RPBE//rev-vdW-DF2 predicts that the reaction HfCpCl3* → HfCl3* + (Cp)* on Hf/N-terminated HfN(100) (remark: DFT didn't follow the whole path) has an activation barrier from the adsorbed reactant of 0.81 eV and an energy of the transition state relative to the gas-phase reactant of -0.63 eV.

r2SCAN meta-GGA predicts that an O substitutional on P next to a Cd substitutional on Ga in zinc-blende GaP (charge 0, atom: P with 3 Ga at 2.32 to 2.35 Å and 1 Cd at 2.50 Å, 2.5 Å from the defect) has a Bader charge of P (ground state) of -0.80 e and a change in the Bader charge of P (from the perfect crystal) of 0.00 e.

LAK with a full core hole on r2SCAN geometries gives an O atom (neighbours Zn at 1.92 Å (which has 4 O), In at 2.07 Å (6 O), In at 2.09 Å (5 O)) in amorphous indium zinc oxide with an atomic In:Zn ratio of 2:1 (non-defective cell, melt-quench realization 4, spectrum broadened by 1 eV, photon energies calibrated using the experimental ZnO peak) (remark: not checked against measurements; a learned potential made the glass) a peak cross-section of the O K-edge absorption (1st of 3 peaks) of 0.74 Mb, a peak cross-section of the O K-edge absorption (2nd of 3 peaks) of 0.93 Mb and a peak cross-section of the O K-edge absorption (3rd of 3 peaks) of 0.38 Mb.

r2SCAN-D4/SMD//B3LYP-D4 gives the Si–H bond-breaking reaction of the model silicon cluster SiH(SiH₃)₂-H with OH⁻ in water (extra explicit waters: 2, etchant: 1 M, mechanism: associative) (remark: this method missed its lab check; the change with temperature is unreliable; rough, as its top isn't a saddle) a log10 of the Eyring rate per bond in s⁻¹ (80 °C, 1 mol/L of etchant) of 4.5.

HSE06 on r2SCAN geometries predicts that an O atom (neighbours Ga at 1.89 Å (which has 4 O), Ga at 1.93 Å (3 O), Zn at 2.02 Å (5 O), In at 2.35 Å (5 O); 2.51 Å from the defect) at an O vacancy holding one H (charge +1; as H on metal; the missing O was bonded to 2 In, 1 Ga and 1 Zn; nearest metals Ga at 1.9 Å, Zn at 2.1 Å, In at 2.3 Å, In at 2.7 Å and In at 3.2 Å) in amorphous In-Ga-Zn oxide (In:Ga:Zn = 3:2:1) (remark: such values missed their lab check; a learned potential made the glass; the sign means little, as η is near 1) has a quadrupole coupling C_Q of ¹⁷O of -3.35 MHz and a field-gradient asymmetry η of 0.97.

harmonic transition-state theory on rev-vdW-DF2 predicts that MoO₂Br₂* → MoOBr₂* + O* on Mo(110) precovered with 10.7 NH/nm² (periodic surface cell of 1.12 square nanometres) (remark: this method missed its lab check on clean surfaces' barriers; the layer rearranges into a higher form than its reference, and a lower one may exist; the barrier may be far too high, as the path may not begin at the reactant's lowest pose; may be too fast, as any rise to the separated fragments isn't counted) has a log10 of the forward rate constant in s⁻¹ (200 °C) of -0.2, a log10 of the forward rate constant in s⁻¹ (300 °C) of 2.0 and a log10 of the forward rate constant in s⁻¹ (400 °C) of 3.5.

r2SCAN meta-GGA predicts that interstitial O in amorphous In-Ga-Zn-O with an In:Ga:Zn atomic ratio of 1:1:2 (charge -2, as an oxide ion, with O bonded to Ga at 1.96 Å, Ga at 1.97 Å, Zn at 2.01 Å, Zn at 2.23 Å) (remark: a learned potential made the glass) has a highest harmonic wavenumber of the defect's atoms, with the host held of 552 cm-1 and a Bader charge of that O of -1.33 e.

r2SCAN+rVV10 gives one Ag atom adsorbed on Si(111) with each topmost Si atom capped by a single F (remark: may depend on the cell and k-mesh; an idealized termination) a distance to the nearest F atom (at the easiest hop's saddle) of 2.49 Å, a height above the clean surface's outermost atom (at the easiest hop's saddle) of 0.39 Å and a magnitude of its Hirshfeld spin moment (at the easiest hop's saddle) of 0.00 μB.

HSE06 hybrid DFT predicts that Zr on Al's site in wurtzite AlN (P63mc) (charge 0, spin 1/2, about Cs symmetry, nucleus: Al with 4 N at 1.87 to 1.91 Å, 3.3 Å from the atom with the most spin) has a quadrupole coupling eQVzz/h of ²⁷Al of -3.06 MHz, a field-gradient asymmetry η of 0.78, a net spin on the atom (in its Voronoi cell) of 0.013 electrons, a net s spin on the atom (in its PAW sphere) of 0.002 electrons, a net p spin on the atom (in its PAW sphere) of 0.003 electrons and a net d spin on the atom (in its PAW sphere) of 0.002 electrons.

rev-vdW-DF2 predicts that a single Hf_Si substitution 0.6 Å below the Si-terminated (10-11) surface of hexagonal MoSi₂ has a height of Hf above the clean surface's top atoms of -0.12 Å, a displacement of Hf from the lattice site of 0.49 Å, a distance from Hf to the nearest Si of 2.73 Å, a distance from Hf to the nearest Mo of 2.81 Å, a Bader charge of Hf of 1.18 e and a largest displacement of a host atom of 0.10 Å.

HSE06 on r2SCAN+rVV10 geometries gives an isolated slab with 2 metal-atom layers built from bulk ferroelectric Pca21 ZrO₂ in the (010) orientation (polar c axis, bare surfaces) (remark: this method missed its lab check; it may have no barrier to the lower form; only metastable; the k-mesh can miss a band edge) an ionisation energy (from the bulk band edge, mean of both faces) of 7.94 eV.

r2SCAN+rVV10 with HSE06 band edges gives a Sb substitutional on Cd in ordered Mg₀.₇₅Cd₀.₂₅Te (#215) (ordered alloy, elemental reference states for all atomic chemical potentials) (remark: not checked against measurements) a formation energy with Fermi level in mid gap of 2.17 eV and a most stable charge with Fermi level in mid gap of 1 e.

LAK on r2SCAN geometries gives a Ga atom (bonded to 6 O; 3.63 Å from the defect) at an O vacancy with two H 2.7 and 4.2 Å away (charge +2; as one H on metal and a hydroxyl; the missing O was bonded to 3 Ga; the metals nearest to the vacant site are Ga at 2.0 Å, Ga at 2.1 Å, Ga at 2.4 Å, Ga at 2.8 Å and Ga at 3.4 Å) in amorphous gallium zinc oxide with an atomic Ga:Zn ratio of 5:1 (remark: such values missed their lab check; a learned potential made the glass) a quadrupole coupling C_Q of ⁷¹Ga of 18.8 MHz.

r2SCAN meta-GGA gives an O atom (bonded to 3 In and 1 Zn; 3.72 Å from the defect) at an O vacancy (charge 0; the missing O was bonded to 1 In and 3 Zn; nearest metals In at 1.7 Å, Zn at 1.8 Å, Zn at 2.1 Å, Zn at 2.5 Å and In at 3.3 Å) in amorphous In-Zn oxide (In:Zn = 1:3) (remark: such values missed their lab check; a learned potential made the glass; it may ionize in a larger cell) a quadrupole coupling C_Q of ¹⁷O of -2.34 MHz and a field-gradient asymmetry η of 0.74.

PBEsol on r2SCAN+rVV10 geometries predicts that Ruddlesden-Popper Sr5Ti4O13 with 1 K for Sr and 1 Ta for Ti in 2 formula units (lowest arrangement found, stress-free, space group C2, the ideal Ruddlesden-Popper cell's axes a ≤ b) (remark: not checked against measurements) has a mean Born effective charge of Sr along a of 2.48 e, a mean Born effective charge of Sr along b of 2.48 e, a mean Born effective charge of Sr along c of 2.63 e, a mean Born effective charge of K along a of 1.10 e, a mean Born effective charge of K along b of 1.11 e and a mean Born effective charge of K along c of 1.48 e.

r2SCAN+rVV10 predicts that the band of the Si-O stretch of OH bonded to Si (mixed with the bend of OH bonded to Si; motion of the slab's own bonds; the higher in wavenumber of 2 such; 5 modes per cell) at the reacting site before the step B-O-H* + HfCl4 → B-O-HfCl3* + HCl (earlier: BCl3 binds at O-H and loses Cl as HCl, then H2O replaces the grafted group's Cl with OH, releasing HCl (twice)) on hydroxylated α-cristobalite SiO₂(101) (single silanols, 4.9 OH/nm²) (slab model with a cell area of 1.6 nm²) (remark: such values missed their lab check in r2SCAN+rVV10) has a harmonic wavenumber of the band's lowest mode of 928 cm-1, a harmonic wavenumber of the band's highest mode of 1008 cm-1, a harmonic wavenumber (as seen by a field normal to the surface) of 949 cm-1 and a harmonic wavenumber (as seen by a field parallel to the surface) of 955 cm-1.

r2SCAN meta-GGA gives Zn interstitial migration in IrSi (#62) (lattice constants ordered as b < a < c) (remark: not checked against measurements) a migration barrier (along [010]) of 0.40 eV, a migration barrier (within the (100) plane) of 0.92 eV, a migration barrier (in all three dimensions) of 1.26 eV and a solution energy at the highest saddle (against bulk Zn) of 2.49 eV.

PBEsol on HSE06 geometries predicts that a Hf substitutional on Si next to an Al substitutional on Si in β-Si₃N₄ (charge 0, spin 1/2, about Cs symmetry, nucleus: N with 1 Si at 1.72 Å, 1 Al at 1.86 Å and 1 Hf at 2.02 Å, with the most spin) has an isotropic ¹⁴N hyperfine coupling a of 10.5 MHz, an axial ¹⁴N hyperfine coupling b (A∥ = a + 2b) of 22.5 MHz, a quadrupole coupling eQVzz/h of ¹⁴N of 3.23 MHz and a net spin on the atom (in its Voronoi cell) of 0.470 electrons.

PBEsol on rescaled r2SCAN geometries predicts that a free-standing 0.93 nm thick (0001) film of Ti (P63/mmc) (4 atomic layers) (remark: the relaxation wasn't fully converged; functionals differ widely on its moments) has a largest atomic magnetic moment of 0.37 μB, a lowest atomic magnetic moment (negative if opposed to the largest) of -0.04 μB and a net sum of the atomic magnetic moments (per 4-atom cell) of 0.66 μB.

r2SCAN meta-GGA gives a primary knock-on fluorine atom in AlF₃ (α-AlF₃ structure, struck atom bonded to 2 Al, 176-atom cell, T = 0 K, recoil about 3° off [0001] and 54° off the nearest bond vector, passing 0.8 Å from the F atom 4.1 Å ahead, one 15.7 eV recoil run) (remark: not checked against measurements) a potential energy over the perfect crystal's (at the trajectory's highest frame) of 11.78 eV.

r2SCAN meta-GGA predicts that an O atom (bonded to 3 Ga; 3.04 Å from the defect) at an O vacancy with one H 2.1 Å away (charge -1; as H on metal; the missing O was bonded to 3 Ga; the metals nearest to the vacant site are Ga at 1.4 Å, Ga at 1.6 Å, Ga at 2.2 Å, Ga at 3.2 Å and Ga at 3.6 Å) in amorphous Ga2O3 (remark: not checked against measurements; a learned potential made the glass; metals trap two of the electrons; without the cell's charged background, about 0.2 eV higher per unit of positive charge; with the core hole its sign may differ) has an initial-state O 1s binding-energy shift (relative to its element's mean in the defect-free film) of -0.49 eV and an initial-state O 1s binding-energy shift (relative to the same atom without the defect) of -0.35 eV.

r2SCAN meta-GGA gives an O vacancy with added H and F near the a-HfO₂/a-SiO₂ interface (1.2 Å deep in a-HfO₂, measured from interface 1) (remark: one site in one model; shallow levels aren't counted) a stable charge with the Fermi level at the VBM of amorphous HfO2 of 2 e and a stable charge with the Fermi level at the CBM of amorphous HfO2 of 0.00 e.

detailed balance with unit sticking on optB88-vdW//rev-vdW-DF2 predicts that adsorbed AlF₃ on Al-terminated Ni₂Al₃(10-11) (remark: the same calculation in rev-vdW-DF2 missed its lab check on binding energies) has a log10 of the desorption rate constant in s⁻¹ (200 °C) of -11.2, a log10 of the desorption rate constant in s⁻¹ (300 °C) of -6.4 and a log10 of the desorption rate constant in s⁻¹ (400 °C) of -3.0.

rev-vdW-DF2 predicts that the band of the bend of CH bonded to two C, Pt and Ru (mixed with the C-C stretch of CH bonded to two C, Pt and Ru; C-C stretch of CH2 bonded to C and Ru; the 4th highest in wavenumber of 8 such; one mode per cell) at the reacting site after the step Pt(MeCp)Me3 → C9H15Pt* + H* (Pt(MeCp)Me3 dissociates at a C-H bond of the ring's methyl) on pristine Ru(0001) slab (slab model with a cell area of 1.0 nm²) (remark: not checked against measurements; the product may have lower forms) has an infrared intensity (per cell, field normal to the surface) of 0.1 km/mol.

CCSD(T)//ωB97X-D3(BJ) predicts that the gas-phase dissociative electron attachment e⁻ + Ge(allyl)Me3 → Ge(allyl)Me2 + CH3⁻ (remark: not checked against measurements) has a thermochemical threshold energy at 0 K of 3.40 eV.

rev-vdW-DF2 gives the Ti₅Si₃(0001) slab with one Ir atom substituted at the Ti site 5.1 Å below its Si/Ti-terminated surface (remark: this method missed its lab check on pure metals) a substitution energy (Ir taken from solid Ir, Ti returned to solid Ti) of 0.40 eV.

r2SCAN meta-GGA gives a P substitutional on Te next to an As substitutional on Te in zinc-blende CdTe (#216) (charge +1, Cs symmetry, local vibrational mode: the 2nd highest of 4) a harmonic wavenumber of 285 cm-1 and a harmonic wavenumber (64-site cell, one k-point) of 288 cm-1.

r2SCAN molecular dynamics gives the recoil ejection of Ga from the surface of clean GaAs(110) (1.35 nm² slab at 0 K, Ga launched along the outward normal from 0.66 Å below the top atom, 3 bonds to substrate As) (remark: not checked against measurements) a threshold recoil energy of 6.27 eV and a ratio of the threshold recoil energy to the frozen-atom removal energy of 1.09.

HSE06 hybrid DFT predicts that Na on Dy's site in Dy2O3 (Ia-3) (on the 8a site with 6 O neighbours at a mean 2.28 Å) (remark: a charge may not be stable; the host's gap may be too narrow; 4f levels left out) has a transition level above valence band (0/-1) of 1.01 eV, a transition level below conduction band (0/-1) of 4.45 eV, a transition level above valence band (-1/-2) of 1.08 eV and a transition level below conduction band (-1/-2) of 4.38 eV.

PBEsol ΔSCF on r2SCAN geometries gives Mg on In's site next to Sn on In's site in zinc-blende InP (F-43m) (charge 0, atom: Sn with 4 P at 2.50 to 2.53 Å, part of the defect) (remark: such values missed their lab check, which had only other elements; one k-point can split like atoms by about 0.3 eV) a core-level Sn 3d binding-energy shift (relative to Sn on In's site at charge +1) of -0.26 eV.

LAK on r2SCAN geometries predicts that an In atom (bonded to 5 O at 2.08 to 2.21 Å) in amorphous indium zinc oxide with an atomic In:Zn ratio of 5:1 (pristine, quenched model 6) (remark: such values missed their lab check, which had only other elements; a learned potential made the glass) has a quadrupole coupling C_Q of ¹¹⁵In of 214 MHz.

GGA-PBEsol predicts that a 3-atom Ru cluster on hydroxylated monoclinic HfO2(-111), with 2.3 terminal OH and 2.3 bridging OH per nm² (lowest form found, unreacted with the surface) (remark: the same calculation in r2SCAN+rVV10 missed its lab check; the intact adatom is only metastable; rests on an intact structure that is metastable against reacting with the surface) has a binding energy per atom against isolated adatoms (positive if bound) of 0.98 eV and an energy to detach one atom as an isolated adatom of 1.57 eV.